Simulation summary

- hexagonal GaN (P63mc), Te on N's site at the prismatic stacking fault on (11-20), shift vector 1/2[1-101], supercell charge +1: r²SCAN Bader charge on Te at the site closest to the fault plane -0.72 e, nearest-neighbour distance of Te at the site closest to the fault plane 2.439 Å, Q_Bader(Te), far from the fault -0.68 e, distance between Te and its closest neighboring atom, far from the fault 2.432 Å
- cubic Cu (Fm-3m), Te on Cu's site at the top of the slip by 1/6[11-2] on (111): r²SCAN Bader charge on Te at the site closest to the fault plane -0.15 e, nearest-neighbour distance of Te at the site closest to the fault plane 2.59 Å, Q_Bader(Te), far from the fault -0.15 e, distance between Te and its closest neighboring atom, far from the fault 2.618 Å, ΔV_rel at a site remote from the fault plane 13.4 Å3